Computed values

Within RPBE//r2SCAN+rVV10, the reaction Ge-H* + Ti(NMe2)4 → Ge-Ti(NMe2)3* + HNMe2 (ligand exchange on a hydrogen-ended surface) on Ge(100)-(2×1), with one H on each dimer atom (1.28 nm² cell) (remark: not checked against measurements) is found to have an adsorption energy before reaction, E(adsorbed) − E(separated) of 0.55 eV, a reaction energy from separated reactants to separated products of 0.35 eV, a reaction energy excluding product desorption (separated reactants to adsorbed products) of 0.91 eV and a desorption energy of the volatile product of -0.57 eV.
Within r2SCAN ΔSCF on r2SCAN+rVV10 geometries, an F atom (bonded to B; one of 2 alike) of intact adsorbed BF3 on bare GaN(10-10) (coverage 1.01 per nm²) (remark: its lab check passed, but had no case like this; partly dissociated, with a bond stretched by over 18%) is found to have a F 1s BE (vs. E$_{vac}$ of the adsorbate-free surface, one-point calibration to experiment) of 690.48 eV.
HCOOH adsorbed on the Ru(10$\bar{1}$5) surface precovered with 5.9 × 10^14 C$_2$H$_5$/cm² (in-plane cell area 1.35 nm²) was studied in RPBE//rev-vdW-DF2 (remark: the same calculation in rev-vdW-DF2 missed its lab check on clean surfaces; the layer rearranges into a higher form than its reference, and a lower one may exist; an adsorbed state may be short-lived; the layer has a lower arrangement that the search missed; the search may have missed a lower arrangement of the layer), where its change in adsorption energy relative to the clean surface (positive = weaker binding) equals 1.40 eV.
Within harmonic transition-state theory on optB88-vdW//rev-vdW-DF2, the reaction Zn(C2H5)* + PtF6* → Zn(C2H5)F* + PtF5* on Pt(111) (remark: the same calculation in rev-vdW-DF2 missed its lab check on barriers; the path may rise further; only an estimate, as no saddle converged; further bonds break past the saddle) is found to have a log10 of the site-normalized backward rate constant in s⁻¹ at unit coverages, 300 °C of 7.1.
Within r2SCAN meta-GGA, In on Cd's site next to interstitial H in zinc-blende CdTe [F-43m] (charge 0, atom: In with 1 H at 1.78 Å and 4 Te at 2.83 to 3.57 Å, part of the defect) is found to have a ground-state partial charge on indium from Bader analysis of 0.91 e.
Within RPBE at r2SCAN's lattice, Ti$_{Hf}$–C$_{O}$ in ordered Hf$_{0.5}$Zr$_{0.5}$O$_2$ [Pc, #7] (polar orthorhombic phase, Hf and Zr in alternate (001) planes, charge +2, at a 3-fold site of O, C1 symmetry, local vibrational mode: the only one) (remark: its lab check passed, but had no case like this) is found to have a ν$_{harm}$ of 939 cm⁻¹.
Within optB88-vdW//rev-vdW-DF2, the reaction dmap* → CH3N(CH3)CH2C(CH3)O* + H* on Al/Ni-terminated NiAl(110) precovered with 6.4 O per nm² (0.94 nm² cell, dmap: 1-dimethylamino-2-propoxide) (remark: not checked against measurements; the surface itself rearranges; the layer rearranges into a higher form than its reference, and a lower one may exist; the search may have missed a lower arrangement of the layer) is found to have a surface reaction energy ΔE, each adsorbate in its own cell of 0.80 eV.
C on O's site with added H near the interface of amorphous Al2O3 on amorphous InGaZnO4 (6.3 Å into the amorphous InGaZnO4 from interface 2) was studied in HSE06 hybrid DFT (remark: one site in one model; includes a wider rearrangement of the stack; an unsure charge correction; the passivant doesn't stay bonded at the defect; not checked against measurements), where its H binding energy at fixed charge state q = +4 (free-atom reference, positive = bound) equals 0.12 eV.
Within HSE06 hybrid DFT, Ti$_{Hf}$–B$_{Si}$ in hafnon (hafnium silicate) (charge 0, spin 1/2, about Cs symmetry, nucleus: Hf with 8 O at 2.09 to 2.31 Å, 2.31 Å from the atom with the most spin) (remark: a lower, rearranged state exists) is found to have a N↑ − N↓ in the atom's Voronoi cell of -0.009 electrons, a p-orbital spin population in the atom's PAW sphere of -0.001 electrons and an integrated d spin density inside the atomic PAW sphere of -0.009 electrons.
Within PBE0-D3(BJ) on r2SCAN+rVV10 geometries, the reaction Ga-O + H2O → Ga-OH + H-O of one molecule with one Ga-O bond in amorphous InGaZnO4 (at one 1.84 Å bond picked as typical, with the attacked Ga bonded to 4 O, and the leaving O to 2 Ga and 1 Zn at angles of 115° and 122° to the bond) (remark: a learned potential made the glass; the attacked bond doesn't fully break) is found to have a theoretical supercell band gap at Γ in the product state of 3.39 eV.
Within rev-vdW-DF2, the band of the bend of OH bonded to Si (mixed with the Si-O stretch of OH bonded to Si; motion of the slab's own bonds; the higher in wavenumber of 2 such; 2 modes per cell) at the reacting site after the step O-SiMe3* + MoO2Cl2 → O-MoO2Cl* + SiMe3Cl (earlier: SiMe3(NMe2) binds at O-H and loses NMe2 as HNMe2) on α-cristobalite SiO$_2$(101) with a single-silanol density of 4.9 nm⁻² (in-plane cell area of 1.6 nm²) (remark: such values missed their lab check in r2SCAN+rVV10; the product may have lower forms) is found to have an intensity-weighted band center in the harmonic approximation of 959 cm⁻¹.
Within optB86b-vdW on r2SCAN geometries, vacancy-assisted cobalt migration in rhodium silicide [Pnma, #62] (substitutional on the Si site, paired with a Si vacancy, b < a < c setting) (remark: not checked against measurements; activation energies built on it missed their lab check) is found to have an E$_m$ along [010] of 0.55 eV, an upper bound on the 3D migration barrier of 1.64 eV and an energy of the highest solute–vacancy exchange transition state above the lowest-energy solute–vacancy pair of 0.26 eV.
Within ωB97M-V without VV10//ωB97X-D3(BJ), gaseous Cr(CO)5(N2) (name: pentacarbonyl(dinitrogen)chromium) (remark: not checked against measurements) is found to have a mean static electronic polarizability ⟨α⟩ of 18.7 Å3.
An O atom (of a hydroxyl; neighbours Ga at 1.97 Å (which has 4 O), In at 2.16 Å (5 O), Zn at 2.35 Å (5 O); H at 0.994 Å; 0.99 Å from the defect) at interstitial H (charge +1; as a hydroxyl; nearest metals Ga at 2.3 Å, In at 2.5 Å, Ga at 2.8 Å, In at 2.9 Å and Zn at 3.0 Å) in amorphous In-Ga-Zn oxide (In:Ga:Zn = 5:1:3) (1 eV broadening, energy scale calibrated to ZnO's measured peak) was studied in LAK with a full core hole on r2SCAN geometries (remark: not checked against measurements; a learned potential made the glass; includes a lasting rearrangement of the glass), where its cross section at the 1st of 2 maxima in the O K-edge NEXAFS spectrum equals 1.40 Mb and its cross section at the 2nd of 2 maxima in the O K-edge NEXAFS equals 1.01 Mb.
Within RPBE on r2SCAN geometries, vacancy-assisted beryllium migration in dinickel silicide [Pnma, #62] (substitutional on the Ni site, paired with a Ni vacancy, b < a < c setting, chemical potentials limited by the elemental phases or spontaneous vacancy formation, competing compounds neglected) (remark: the same calculation in r2SCAN missed its lab check; diffusion in real samples may be far faster) is found to have a Ni-rich activation energy for diffusion via equilibrium vacancies of 1.99 eV and a Si-rich activation energy for diffusion via equilibrium vacancies of 1.22 eV.
a polar Pca2_1 Hf$_{0.5}$Zr$_{0.5}$O$_2$(001) slab between the (111) faces of two nickel electrodes shorted together (idealized single-domain stack with sharp interfaces, ordered alloy film of 8 cation planes, its in-plane lattice imposed on cubic close-packed Ni, polarization taken as the change from cubic fluorite) was studied in r2SCAN+rVV10 (remark: not checked against measurements), where its lower principal epitaxial strain of the electrode on the film (tensile positive) equals -2.1 % and its electrode ε$_1$ (higher principal value, matched to film, tensile +) equals 3.6 %.
C on Al's site next to La on Al's site in α-Al2O3 [R-3c] (charge +1, C1 symmetry, atom: the defect's C, with 3 O as neighbours) was studied in r2SCAN meta-GGA, where its single-atom spring constant k$_{max}$ along the stiffest direction with all other atoms clamped equals 70.7 eV/Å², its second-largest eigenvalue of the single-atom Hessian (all other atoms frozen) equals 66.9 eV/Å² and its self-force constant along the softest principal axis with the rest of the lattice frozen equals 22.8 eV/Å².
Within r2SCAN meta-GGA, a La$_{Nb}$ center in niobium carbide [Fm$\bar{3}$m, #225] is found to have a q$_{Bader}$(La) of 1.47 e, a local magnetic moment on La of 0 Bohr magnetons, a relaxation volume of 13.8 Å3 and a d$_{min}$(La-C) of 2.41 Å.
Within transition-state theory with Eckart tunneling on PW6B95-D3(BJ)//ωB97X-D3(BJ), Ti(CH$_3$O)Cl$_3$ + CH$_3$OH → Ti(CH$_3$O)$_2$Cl$_2$ + HCl (gas-phase protonolysis) (remark: the same calculation in ωB97M-V missed its lab check on rates) is found to have a decadic logarithm of the reaction rate constant in cm³ per molecule per second at 100 °C in the high-pressure limit of -17.5, a decadic logarithm of the reaction rate constant in cm³ per molecule per second at 200 °C in the high-pressure limit of -16.8, a decadic logarithm of the reaction rate constant in cm³ per molecule per second at 300 °C in the high-pressure limit of -16.3 and a decadic logarithm of the reaction rate constant in cm³ per molecule per second at 400 °C in the high-pressure limit of -15.9.
Within r2SCAN-D4//ωB97X-D3(BJ), the gas-phase dissociation ScCl2(OtBu) → ScCl2 + OtBu (remark: not checked against measurements) is found to have a bond dissociation energy D_0 of 5.12 eV.
The etch step *NbF4 + *F → NbF5(g) (the Nb is an adatom, and takes F from the terrace) on (110) surface of niobium carrying 0.8 F per nm² on the terrace (surface area of 1.23 nm² per cell) was studied in RPBE//r2SCAN+rVV10 (remark: not checked against measurements; the product is barely a minimum), where its E$_{rxn}$ to the adsorbed product state equals 0.90 eV and its energy to desorb the gaseous product equals 1.06 eV.
atomic H adsorbed on Si-terminated tetragonal MoSi$_2$(112) precovered with 1.8 C$_6$H$_6$ per nm² (in-plane cell area 1.65 nm²) was studied in rev-vdW-DF2 (remark: an adsorbed state may be short-lived), where its minimum adsorbate–surface H–Si distance equals 1.52 Å.
Within r2SCAN on HSE06 geometries, a Cd$_{Ge}$ center in argutite (germanium dioxide) (charge -1, spin 1/2, about D2h symmetry, nucleus: O with 3 Ge at 1.87 to 1.90 Å, 4.46 Å from the atom with the most spin, mean of 8 alike) is found to have an electric quadrupole interaction constant eQV_zz/h of O-17 of 7.74 MHz and a N↑ − N↓ in the atom's Voronoi cell of 0.015 electrons.
Within r2SCAN ΔSCF, a Ti atom (bonded to 1 O at 2.04 Å, 1 C at 2.07 Å and 4 N at 2.08 to 2.26 Å; bonded to the added C; in the electrode's outer plane) at C on N's site (in the electrode's outer plane) in a stack of TiN(001)/m-HfO$_2$(010)/TiN(001) stack (remark: atoms' shifts narrowly missed their lab check; one small model of the interface; the stack has a lower, rebuilt form) is found to have a defect-induced shift in the Ti 2p binding energy of the same atom of -0.08 eV.
Within PBEsol on HSE06 geometries, Zr$_{Hf}$–Al$_{Hf}$ in monoclinic hafnium oxide (charge 0, spin 1/2, about C1 symmetry, nucleus: Hf with 7 O at 2.02 to 2.29 Å, 2.29 Å from the atom with the most spin) (remark: a lower, rearranged state exists) is found to have a N↑ − N↓ in the atom's Voronoi cell of -0.009 electrons.
Within BEEF-vdW on rev-vdW-DF2 geometries, an ordered monolayer of the amine C18H39N (R-NH2 → RNH2*, R = octadecyl) on bare wurtzite ZnO(10$\bar{1}$0) (coverage 4.47 molecules nm⁻², 3 per surface cell) (remark: not checked against measurements) is found to have a grafting energy per molecule from the vapour onto the ungrafted surface (favourable when negative) of -2.08 eV.
Within HSE06 on r2SCAN geometries, Te-substituted InSb (F-43m, 3.12% Te occupancy on the Sb site, 4.5×10²⁰ cm⁻³) (periodically repeated neutral impurity, at the pure host's r2SCAN+rVV10 lattice constants, SOC not included) (remark: this method missed its lab check) is found to have a theoretical band gap change of the undoped host at the same electron concentration in a jellium background of -0.012 eV.
The band of the wag of NH2 bonded to Mo and N (one mode per cell) at the reacting site after the step N2H4 → NHNH2* + H* (N2H4 dissociates at a bond to H) on uncovered (110) face of molybdenum (in-plane cell area of 1.1 nm²) was studied in r2SCAN+rVV10 (remark: not checked against measurements; the product may have lower forms), where its per-cell infrared absorption intensity for light polarized normal to the surface equals 22 km/mol.
An O atom (bonded to 2 In, 1 Ga and 1 Zn; to 3 In and 1 Ga without the defect; 2.74 Å from the defect) at interstitial H (charge -1; as H on metal; nearest metals In at 1.9 Å, In at 2.1 Å, Ga at 2.3 Å, Ga at 2.6 Å and In at 2.8 Å) in amorphous In-Ga-Zn-O (In:Ga:Zn = 10:1:1) was studied in r2SCAN meta-GGA (remark: not checked against measurements; a learned potential made the glass; usually not the lowest form at this charge; without the cell's charged background, about 0.2 eV higher per unit of positive charge; with the core hole its sign may differ), where its initial-state O 1s core-level binding energy shift relative to the O average in the defect-free film equals 0.33 eV and its O 1s binding energy shift in the initial-state approximation, relative to the same atom without the defect equals 0.11 eV.
The ligand transfer F* + Hacac → acac* + HF, which hands acac to a top Zn atom (originally bonded to 5 F) on ZnF$_2$ (110) surface (surface area of 1.65 nm² per cell) was studied in HSE06-D3(BJ)//r2SCAN+rVV10 (remark: r2SCAN+rVV10 missed its lab check on barriers; a lower path may exist; the product has a lower form), where its overall activation barrier including product desorption (maximum energy increase from any state to a subsequent one) equals 1.70 eV.
Within HSE06 hybrid DFT, a Si vacancy near the Al$_2$O$_3$/Si(001) interface (8.6 Å into the Si from interface 2, the lower (001) face of Si against Al2O3, at a site bonded to 4 Si) (remark: one site in one model; a broken-symmetry spin state; this method missed its lab check) is found to have a Fermi level above the amorphous Al$_2$O$_3$ VBM at which charge states 0 and -1 have equal formation energy of 4.09 eV and an E$_{CBM}$(a-Al$_2$O$_3$) − ε(0/-1) of 1.35 eV.
A Zn atom (bonded to 4 O; 3.31 Å from the defect) at an O vacancy (charge 0; the missing O was bonded to 1 In, 2 Ga and 1 Zn; nearest metals In at 1.6 Å, Ga at 1.6 Å, Ga at 2.7 Å, Zn at 3.1 Å and Ga at 3.2 Å) in amorphous In-Ga-Zn-O (In:Ga:Zn = 3:2:1) was studied in LAK on r2SCAN geometries (remark: such values missed their lab check; a learned potential made the glass; the structure isn't a minimum in HSE06), where its C_Q (e²qQ/h) of ⁶⁷Zn equals 26.4 MHz.